crystal  case  method  remark  ferroelectric switching energy barrier [meV per formula unit]
wurtzite-type AlN with zinc substituted on 25% and hafnium on 25% of the cation sites  unstressed, one Al24Zn12Hf12N48 SQS, +P to −P along the lowest unconstrained path located, 48 f.u. switched  GGA-PBEsol  not checked against measurements  60.4